crystal  symmetry  theory  remark  softest optical mode frequency at q = 0 (negative if unstable) [cm-1]
TiAgAl2  I-4m2, #119  PBEsol+SOC  -  156.5
Sc3Co2Pd  P4/mmm  SevenNet-0 (machine-learned potential)  -  63.42
Ta8Pd  I4/mmm, #139  GGA-PBEsol  -  90.85
CaY2Cu6  P6/mmm, #191  GGA-PBEsol  -  95.54
TiP2O6F2  P-3m1, #164  SevenNet-l3i5+D3(BJ) (machine-learned potential)  -  -37.63
Ti8Nb  I4/mmm, #139  PET-OMAD-S (machine-learned potential)  doubtful: it relaxed to a cell whose proportions differ from the given one's by over 8%  69.36
TiRh5Ga4  P4/mmm  PET-OMAD-S (machine-learned potential)  -  54.31
Ni5Sn  Cmmm, #65  GGA-PBEsol  -  138.9
Hf2Fe3Sn  P63/mmc, #194  PET-OMat-S (machine-learned potential)  -  49.43
BaMg2AuSi  I4mm  GGA-PBEsol  -  83.48
ZnSnO3  Pnc2, #30  GGA-PBEsol  -  95.98
Ga3NPAs  Imm2  PET-OMAD-S+D3(BJ) (machine-learned potential)  -  73.02
Ti3W4  Fmm2, #42  GGA-PBEsol  -  16.00
PtPd3Bi8  R-3  PET-OMAD-S (machine-learned potential)  -  35.06
HfTi2N2  Immm, #71  GGA-PBEsol  -  158.7
NiCuAl3  R3m, #160  GGA-PBEsol  -  88.99
Ni2B  Pnma, #62  GGA-PBEsol  -  107.3
In2Po5  C2/m  DFT-LDA  -  26.46
Ag2ClF2  Fddd  SevenNet-l3i5 (machine-learned potential)  -  -45.96
InAuAs2  C2/m, #12  GGA-PBEsol  -  51.52
HfCo4Ge6  I-42m, #121  GGA-PBEsol  -  83.85
In4SnTe5  I4/mmm, #139  PET-OMAD-S (machine-learned potential)  -  23.96
Ba2SrCl6  Immm, #71  PET-OMat-S (machine-learned potential)  -  57.63
Ru2CoAg  P3m1, #156  GGA-PBEsol  -  69.76